At the r²SCAN level, a (0 1 0)-oriented surface of Ni₃Sn in Pmmn, #59 (outermost layer NiSn, subsurface 2 Ni) shows a work function of 4.3 eV.
At the r²SCAN level, a substitutionally disordered alloy of InₓGa₁₋ₓN (x = 0.5) in P6₃mc, #186 shows a mean nearest neighbour distances (In–N) of 2.14 Å and a mean nearest neighbour distances (Ga–N) of 1.97 Å.
At the r²SCAN+rVV10 with HSE06 band edges level, a missing H atom (v_H) in C₁₀H₈N₆Se₂Zn in Cmce, #64 (16g site at fractional coordinates 0.11, 0.18, 0.06, in equilibrium with the competing phases the host would decompose into) shows a formation energy with Fermi level at valence band top (charge +1) of 0.31 eV, a formation energy with Fermi level at valence band top (charge 0) of 1.16 eV and a formation energy with Fermi level at valence band top (charge -1) of 2.97 eV.
At the r²SCAN+rVV10 level, a (1 0 1)-oriented surface of C₁₀H₁₂CdN₄O₄ in P1̄, #2 (outermost layer OH (out of C₂O₂N₂H₄), subsurface C (out of CH), C and H, from the bulk band edges) shows an ionization energy of 6.5 eV.
At the r²SCAN with HSE06 band edges level, a C atom occupying an O lattice site (C_O) in lanthanum selenite in Pnma, #62 (defect on 8d at 0.06, 0.66, 0.76, under the growth conditions where it forms most easily) (remark: further charges may be stable) shows a formation energy with Fermi level in mid gap of 3.46 eV.
According to r²SCAN, Kᵢ migration in bulk 2H-tungsten disulfide in P6₃/mmc, #194 (+1 charge state) (remark: r2SCAN's barrier changed by -0.36 eV from the smaller supercell to the larger, so it may not be converged in the cell's size) has a migration barrier (within the (0 0 1) plane) of 1.50 eV.
According to HSE06, Zn vacancy in Zn2VN3 in Cmc21 (remark: further charges may be stable) has a transition level above valence band (+4/+3) of 0.72 eV, a transition level below conduction band (+4/+3) of 1.62 eV, a transition level above valence band (+3/-2) of 0.79 eV and a transition level below conduction band (+3/-2) of 1.55 eV.
According to r²SCAN with HSE06 band edges, a Co atom occupying a Sc lattice site (Co_Sc) in calcium scandate in Fd3̄m, #227 (remark: further charges may be stable) has an emission width at 300 K (electron capture at charge +1) of 0.59 eV.
At the r²SCAN level, a random alloy of In0.208Ga1.792O3 in R-3c shows a formation energy of -2.0 eV/atom.
At the r²SCAN+rVV10 level, a (1 1 0)-oriented surface of anti-K2NiF4-type K₄OBr₂ (outermost layer half a plane of K, subsurface K₂OBr₂) shows a tensile surface stress averaged over directions of 0.1 N/m.
According to r²SCAN, a (0 0 1)-oriented surface of Sr₅W₃O₁₄ in Cc, #9 (outermost layer Sr, subsurface Sr and O, from the bulk band edges) has an electron affinity of 1.0 eV.
At the r²SCAN with HSE06 band edges level, a missing P atom (v_P) in chalcopyrite BeSnP₂ shows an emission width at 300 K (electron capture at charge +1) of 0.26 eV.